DFT-HSE06 run on RbCeGaS₄ [P2₁/m, No. 11] finished: calculated direct band gap = 1.31 eV, calculated Eg (with SOC) = 1.21 eV
DFT-r2SCAN run on SrGa₂O(BO₃)₂ [R32, No. 155] finished: calculated direct band gap = 4.56 eV
DFT-HSE06 run on P₂O₅ [P4₁2₁2, No. 92] finished: calculated direct band gap = 6.32 eV, calculated Eg (with SOC) = 6.32 eV [measured: P2O5 (amorphous): optical gap = 8.6 eV (UV absorption edge)]
DFT-HSE06 run on C5H9N3S [P-1] finished: calculated direct band gap = 3.62 eV, calculated Eg (with SOC) = 3.50 eV
DFT-HSE06 run on TlSb(AsO₄)₂ [P-3, No. 147] finished: calculated direct band gap = 4.55 eV, calculated Eg (with SOC) = 3.55 eV, calculated Eg^dir (with SOC) = 4.54 eV
DFT-HSE06 run on Li₂VF₅ [C2/c, No. 15] finished: calculated direct band gap = 3.74 eV
DFT-r2SCAN run on CsPm(SO4)2 [P-3] (remark: 4f levels left out) finished: calculated direct band gap = 6.12 eV
DFT-HSE06 run on C₅H₁₁NO₂S [C2/c, No. 15] finished: calculated direct band gap = 5.36 eV, calculated Eg (with SOC) = 5.03 eV
DFT-HSE06 run on MnCl₂·H₂O [Pnma, No. 62] finished: calculated direct band gap = 4.91 eV
r2SCAN+U+rVV10 run on HgMn3I8 [R-3m] finished: calculated direct band gap = 1.07 eV, calculated Eg (with SOC) = 0.79 eV
r2SCAN+U run on Cs2Ni(SO4)2·6H2O [P21/c] finished: calculated direct band gap = 5.09 eV
DFT-HSE06 run on Rb2TeS4 [C2/m] finished: calculated direct band gap = 2.47 eV, calculated Eg (with SOC) = 2.31 eV, calculated Eg^dir (with SOC) = 2.44 eV
DFT-HSE06 run on Ra₃Tc₂O₉ [R-3m, No. 166] finished: calculated direct band gap = 1.00 eV
r2SCAN+rVV10 run on C₁₄H₁₄INO [P2₁, No. 4] finished: calculated direct band gap = 3.16 eV, calculated Eg (with SOC) = 3.13 eV
DFT-r2SCAN run on PbVOF₅ [Pbcm, No. 57] finished: calculated direct band gap = 2.35 eV, calculated Eg (with SOC) = 2.34 eV
DFT-HSE06 run on Cs3DyEr2Te6 [C2/m] (remark: 4f levels left out) finished: calculated direct band gap = 2.57 eV, calculated Eg (with SOC) = 1.58 eV, calculated Eg^dir (with SOC) = 2.39 eV
DFT-HSE06 run on Rb₃TaBr₂F₆ [C2/m, No. 12] finished: calculated direct band gap = 4.46 eV, calculated Eg (with SOC) = 4.26 eV, calculated Eg^dir (with SOC) = 4.26 eV
DFT-HSE06 run on PaU₂O₈ [Pmma, No. 51] finished: calculated direct band gap = 2.57 eV
DFT-HSE06 run on BaMg₂BiSb [P3m1, No. 156] finished: calculated direct band gap = 1.55 eV, calculated Eg (with SOC) = 0.74 eV, calculated Eg^dir (with SOC) = 1.05 eV
DFT-HSE06 run on RbCeScCl6 [C2/c] finished: calculated direct band gap = 1.46 eV
DFT-HSE06 run on CuMgF₅ [C2/c, No. 15] finished: calculated direct band gap = 3.63 eV
DFT-HSE06 run on C₁₄H₂₂ [P2₁/c, No. 14] finished: calculated direct band gap = 5.43 eV, calculated Eg (with SOC) = 5.39 eV
DFT-HSE06 run on SrEu(CN₂)I₂ [Cm, No. 8] finished: calculated direct band gap = 3.20 eV, calculated Eg (with SOC) = 2.93 eV
DFT-HSE06 run on C₁₉H₁₄N₂ [P-1, No. 2] finished: calculated direct band gap = 3.48 eV, calculated Eg (with SOC) = 3.41 eV
DFT-HSE06 run on Ag₃InAl₂Se₆ [I-4, No. 82] finished: calculated direct band gap = 1.81 eV, calculated Eg (with SOC) = 1.77 eV
DFT-HSE06 run on MnMoSe₄ [P-6m2, No. 187] finished: calculated direct band gap = 0.99 eV
DFT-HSE06 run on HgGeAsBr [P3m1] finished: calculated direct band gap = 2.05 eV, calculated Eg (with SOC) = 1.74 eV, calculated Eg^dir (with SOC) = 1.94 eV
DFT-HSE06 run on KLiU₂S₅ [I4/mcm, No. 140] finished: calculated direct band gap = 1.85 eV
DFT-HSE06 run on H₂SO₄ [C2/c, No. 15] finished: calculated direct band gap = 8.73 eV, calculated Eg (with SOC) = 8.37 eV
DFT-HSE06 run on Ru(HF2)F3 [C2/c] finished: calculated direct band gap = 3.35 eV
r2SCAN+rVV10 run on CaZnPI [R-3m, No. 166] finished: calculated direct band gap = 1.40 eV, calculated Eg (with SOC) = 1.32 eV
r2SCAN+rVV10 run on LaCeGeCl2 [P3m1] finished: calculated direct band gap = 0.32 eV